solid Bi(iPr)3 (molecular crystal, space group Pc, 2 formula units per primitive cell) was studied in rev-vdW-DF2, where its mass density equals 2.018 g/cm³ and its unique-axis length equals 10.005 Å. solid Ga(PMe3)Cl3 (P21/m molecular solid, 2 f.u. in each primitive cell, hypothetical packing borrowed from the analogous aluminum compound) was studied in rev-vdW-DF2, where its mass density equals 1.843 g/cm³, its unique-axis length equals 10.204 Å and its lowest zone-center optical phonon frequency equals 36 cm⁻¹. Within r2SCAN+rVV10, tetragonal (P42/nmc) ZrO2 with Sc on 6.25% of the cation sites and compensating vacancies on 1.56% of the O sites (clamped to the polar phase's (001) plane at -1% biaxial strain, in its own lowest orientation, one quasi-random Zr30Sc2O63 cell) is found to have a ρ of 5.990 g/cm³ and an effective polar phonon frequency of 228 cm⁻¹. HfO2:Sc (Pca2₁, 6.25% cation-site substitution, 1.56% of O sites vacant for charge balance) ((001) film, εxx = εyy = +2%, single SQS cell (Hf30Sc2O63)) was studied in r2SCAN+rVV10, where its ρ equals 9.823 g/cm³ and its effective polar phonon frequency equals 287 cm⁻¹.